| formula | symmetry | case | method | remark | energy relative to the R3 ordering [meV atom⁻¹] |
|---|---|---|---|---|---|
| TiZrSnS6 | R-3 | R-3 order with 0% unlike pairs | PBE0 | doubtful: it includes the strain energy of another functional's geometry | -16.71 |
| Li<sub>2</sub>SiWO<sub>6</sub> | R-3 | R-3 order with 0% unlike pairs | MACE-MPA-0 (machine-learned potential) | - | 152.6 |